Simulation summary

Within r2SCAN, an O atom (bonded to 1 In, 1 Ga and 1 Zn; 2.92 Å from the defect) at interstitial H (charge +1; as a hydroxyl; nearest metals Ga at 2.5 Å, Zn at 2.5 Å, Zn at 2.5 Å, Zn at 2.6 Å and Zn at 2.9 Å) in amorphous In-Ga-Zn-O (In:Ga:Zn = 1:1:4) (remark: such values missed their lab check; a learned potential made the glass) is found to have a nuclear quadrupole coupling constant C_Q of ¹⁷O of -3.95 MHz and a η$_Q$ of 0.83.

An In atom (with a share of the trapped electrons; neighbours O at 2.17, 2.21 and 2.27 Å; nearest metal In at 2.89 Å; 3.73 Å from the defect) at interstitial H (charge -1; as a hydroxyl; nearest metals Zn at 2.4 Å, Zn at 2.4 Å, Ga at 2.5 Å, Zn at 2.6 Å and Ga at 2.8 Å) in amorphous In-Ga-Zn-O (In:Ga:Zn = 4:2:3) was studied in LAK ΔSCF on r2SCAN geometries (remark: not checked against measurements; a learned potential made the glass; it may ionize in a larger cell; metals trap two of the electrons, and in HSE06 such forms are almost never as stable as charge +1; without the cell's charged background, about 0.2 eV higher per unit of positive charge), where its In 3d core-level shift (CLS) from the mean In binding energy in the pristine film equals -0.30 eV.

Within DD-PBE0 on HSE06 geometries, a defect pair of a N-for-O substitution and a H interstitial in anatase O$_2$Ti (charge +1, spin 1/2, about Cs symmetry, nucleus: H with 1 N at 1.03 Å, part of the defect, 1.03 Å from the atom with the most spin) (remark: this charge is never the stable one) is found to have a ¹H Fermi contact coupling of -48.2 MHz, a ¹H dipolar hyperfine coupling T (A∥ = a$_{iso}$ + 2T) of 25.6 MHz and an atomic spin population (Voronoi partitioning) of 0.052 electrons.

Within scalar-relativistic PBE0, an isolated pair of neutral Ar and Lu atoms (lowest electronic state found, head-on collision, by centre-of-mass energy) (remark: not checked against measurements) is found to have an apsis of the collision at 1 eV of 2.401 angstrom, an apsis of the collision at 3 eV of 2.054 angstrom, an apsis of the collision at 10 eV of 1.709 angstrom, an apsis of the collision at 30 eV of 1.402 angstrom, an apsis of the collision at 100 eV of 1.081 angstrom and an apsis of the collision at 300 eV of 0.827 angstrom.

gaseous Hf(OMe)4(CO) (name: carbonyltetramethoxohafnium) was studied in ωB97X-D3(BJ), where its maximum bond angle θ(O-Hf-O) equals 113 deg.

nitrogen at the Σ9 (114)[1$\bar{1}$0] symmetric tilt grain boundary in fcc iridium (areal solute density 1/1.25 nm⁻²) was studied in RPBE (remark: the same calculation in r2SCAN missed its lab check), where its min E$_{seg}$ vs. interstitial solute in bulk Ir (E$_{seg}$ < 0: segregation favored) equals -1.42 eV.

the aqueous oxidation of the Si-H bond of Si-H at a corner of a ten-atom cage cut from silicon and capped with H, as on a (111) face (a cluster model of silicon) by H2O2 (1 M etchant, +3 explicit H2O, multi-step oxidation) was studied in ωB97M-V/C-PCM//B3LYP-D4 (remark: this method missed its lab check; the change with temperature is unreliable), where its decadic logarithm of the Eyring–Polanyi rate per bond in s⁻¹ at 80 °C with etchant at 1 mol dm⁻³ equals -10.9.

Within r2SCAN, Mg_Os at the (0001) I2 stacking fault in Os (No. 194) is found to have a net atomic charge of Mg from Bader analysis, site nearest the fault plane of 1.62 e, a d$_{min}$(Mg–X) at the site nearest the fault plane, X = any neighboring atom of 2.765 angstrom, a net atomic charge of Mg from Bader analysis, far from the fault of 1.62 e, a shortest bond length of Mg in the bulk-like region away from the fault of 2.719 angstrom and a relaxation volume far from the fault of 1.7 Å3.